Crystal	Space group	System	Functional	Remark	Result
MnNi2CuH	P4/mmm	-	r2SCAN	-	E_f -0.08 eV atom⁻¹
Sr2HfZrO6	P21/c	no spin	r2SCAN	-	V/N 13.8 Å3/atom
Ag2HfF6	P-3m1	-	PBE	-	magnetization M 0.00 μB per atom
Zn₂CoSe₃·8H₂O	Pmn2₁	-	r²SCAN+rVV10	-	calculated electronic band gap 1.14 eV
W3Se2Br12	C2/m	-	r²SCAN+rVV10	-	V/N 31.3 Å3/atom
La₄Fe₃O₁₂	P1̄	-	r²SCAN+U	-	maximum magnetic moment on an individual atom 3.53 Bohr magnetons; saturation magnetic polarisation J_s 0.59 T; energy of the lowest non-ferromagnetic order relative to the ferromagnetic state 5 meV per magnetic atom
Li₃FePtO₅	P2₁/m	-	r²SCAN+U	-	density ρ 6.24 g cm⁻³; energy above the convex hull of competing phases 52 meV per atom
Nb₂Rh₆B	P3̄m1	-	r2SCAN	-	E_f -0.51 eV atom⁻¹
LiSr₂AgN₂	P4₂/mnm	-	derived from the RPA on formation and cohesion (on PBEsol's orbitals)	-	ΔE_f per N atom (RPA) -1.40 eV
B2 ScRu	Pm-3m	-	r2SCAN	-	bulk modulus 152 GPa
Sr₂V₂O₅	P4/mmm	-	r2SCAN	-	maximum magnetic moment on an individual atom 1.19 Bohr magnetons; saturation magnetic polarisation J_s 0.00 T; absolute value of the spin polarization at E_F 0.0 %; energy of the lowest non-ferromagnetic order relative to the ferromagnetic state -47 meV per magnetic atom
Eu₂ZrNb₂O₁₀	C2/c	-	r2SCAN	the magnetic order is undecided	maximum magnetic moment on an individual atom 5.96 Bohr magnetons; saturation magnetic polarisation J_s 0.75 T
PbPdF₄	I4/mcm	-	HSE06	-	calculated electronic band gap 3.03 eV
BaSrEr₂Se₄S	Cmcm	-	PBE	4f moments left out	magnetization M 0.00 μB per atom
AgBiSn2Se4	Cmmm	-	r²SCAN+rVV10	-	V/N 25.6 Å3/atom
Na₂Cu₈Se₅	C2	-	HSE06	-	V/N 18.2 Å3/atom